First-principles data

free-standing HfO2 slab (parent phase: polar orthorhombic Pca21, orientation: (110), cation layers: 8), polar c direction, ε∥ = -3% (biaxial), both faces bare
functional: r²SCAN on r²SCAN+rVV10 geometries
remark: not checked against measurements; it may have no barrier to the lower form; only metastable
surface energy (mean of both faces, relative to the equally strained crystal): 2.00 J/m2
energy relative to the bulk monoclinic (P21/c) phase without strain: 705.4 meV per cation
magnitude of the difference between its faces' vacuum levels: 0.01 eV

vacuum-separated ZrO2 (010) slab containing 5 cation layers and constructed from the monoclinic structure (space group P21/c), uncovered surfaces
functional: PBEsol on r²SCAN+rVV10 geometries
remark: not checked against measurements; it may have no barrier to the lower form; only metastable
surface energy (mean of both faces): 1.65 J/m2
energy relative to the bulk monoclinic (P21/c) phase: 551.5 meV per cation
magnitude of the difference between its faces' vacuum levels: 0.16 eV

unsupported 6-cation-layer Hf0.5Zr0.5O2 (100) slab cleaved from the antipolar Pbca phase, clean film at a biaxial strain of +1.5%, Hf planes alternating with Zr planes, indexed to a 10.0 × 5.2 × 5.1 Å bulk cell
functional: PBEsol on r²SCAN+rVV10 geometries
remark: not checked against measurements
surface energy (mean of both faces, relative to the equally strained crystal): 1.73 J/m2
energy relative to the bulk monoclinic (P21/c) phase without strain: 555.6 meV per cation
energy of the equally strained crystal that it was cut from relative to the bulk monoclinic (P21/c) phase without strain: 62.7 meV per cation
magnitude of the difference between its faces' vacuum levels: 0.00 eV